Calculated properties

Formula; Space group; Functional; Result
VO3H; No. 11; r2SCAN+rVV10 shifted to the HSE06 gap; "refractive index in the long-wavelength limit 2.17; optical permittivity ε_opt 4.69; n(589 nm) 2.26; optical anisotropy Δn in the long-wavelength limit 0.218; double refraction for 589 nm light 0.272; V-number 16"
Mg4Rh2In5; P2/m; r²SCAN; "elastic modulus c11 94.9 GPa; elastic modulus c12 39.7 GPa; elastic modulus c13 45.9 GPa; elastic modulus c22 92.9 GPa; elastic modulus c23 35.5 GPa; elastic modulus c33 91.6 GPa"
Tl5In2GaSe8; No. 111; r2SCAN+rVV10; "avg. Bader vol. (Tl) 26.9 Å3; avg. Bader vol. (In) 19.5 Å3; avg. Bader vol. (Ga) 14.2 Å3; avg. Bader vol. (Se) 31.5 Å3"
C4H16Cl6N2Sn; Pnnm; r2SCAN+rVV10; "per-atom electron population of the occupied Sn(5p) states 1.1; occupied Sn 5p band center relative to the valence band maximum -2.92 eV; per-atom electron population of the occupied C(2p) states 3.1; occupied C 2p band center relative to the valence band maximum -4.29 eV; per-atom electron population of the occupied Cl(3p) states 5.5; occupied Cl 3p band center relative to the valence band maximum -1.11 eV"
CaVF4; No. 109; r2SCAN+U; "E_VBM − E_VBM(opposite spin) 5.08 eV; opposite-spin CBM relative to the overall CBM 0.36 eV"
La2Zn3AlGe4; No. 115; r²SCAN; "5d-projected local density of states at the Fermi level per eV per lanthanum atom 0.44; 4f-projected local density of states at the Fermi level per eV per lanthanum atom 0.16; 3d-projected local density of states at the Fermi level per eV per zinc atom 0.009; 3p-projected local density of states at the Fermi level per eV per aluminum atom 0.23; 4s-projected local density of states at the Fermi level per eV per germanium atom 0.042; 4p-projected local density of states at the Fermi level per eV per germanium atom 0.21"
SrAuGa2Sn; Imm2; r²SCAN; "avg. Bader vol. (Sr) 19.7 Å3; avg. Bader vol. (Au) 28.6 Å3; avg. Bader vol. (Ga) 20.9 Å3; avg. Bader vol. (Sn) 25.7 Å3"
CoRhAs; F-43m; r²SCAN; net spin moment 0.00 μB/atom